DFT results

Al2Pd5Y2Zr (P4/mbm, #127) | r2SCAN | unscreened plasma energy of free electrons: 3.84 eV | least unscreened plasma energy over polarisations: 2.97 eV | lowest plasmon: 13.02 eV | plasmonic quality −ε1/ε2 at 633 nm: 0.44 | sunlight absorbed by an opaque piece: 42 % | daylight through a 10 nm film: 44 %
Au3Pd2Pt2 (C2/m, #12) | r2SCAN | unscreened plasma energy of free electrons: 4.88 eV | least unscreened plasma energy over polarisations: 4.06 eV | plasmonic quality −ε1/ε2 at 633 nm: 0.73 | sunlight absorbed by an opaque piece: 29 % | daylight through a 10 nm film: 24 % | width of hyperbolic range: 0.00 eV